First-principles data

- Sc3SiS2 (space group Immm), (105) surface: r2SCAN work function φ 3.24 eV